* BaSrScNbO6 (R3): LAK (remark: doubtful) hole mass (harmonic mean over directions) 2.737 m_e
* NiPtCoFe (Pmmm), biaxial ε∥ = +0.5%, (001) plane: PBEsol longest distance from Fe to its first shell of neighbours 2.578 Å, strain normal to the (001) plane -0.514 %
* Al2Au2SeS3 (C2): HSE06 volume 21.6 Å³/atom
* Pd4CoCu3O8 (R-3m): PBEsol density of states within about 0.4 eV of the Fermi level 0.727 states/eV per atom, spin polarisation near the Fermi level -3.29 %, largest spin moment on one atom 0.191 μB
* BiAuRb2 (Cmcm): PBE0 calculated band gap 2.06 eV
* Hg3MgS2Se2 (R3m), biaxial ε∥ = +1%, (0001) plane: LDA energy relative to the unstrained cell 1.457 meV/atom, mean in-plane stress, positive in tension 0.951 GPa
* PtPd2V3 (P4/mmm): PBEsol formation energy -0.34 eV/atom
* MnPt2Ni5 (Cmmm): vdW-DF-C09 density of states within about 0.2 eV of the Fermi level 1.423 states/eV per atom, spin polarisation near the Fermi level -38.00 %, largest spin moment on one atom 3.132 μB